Simulation summary

Calculations on C substituting for N (next to 3 Cr and 3 W) in W2MoCrN4 in Cm (1 in 12) with PBEsol (remark: doubtful) yield a net spin magnetization integrated over the cell of 1.764 μB.
Calculations on a (10-10)-oriented CoTiSi surface in P-62m (20.9 Å film) with PBE yield a work function Φ of 3.9 eV.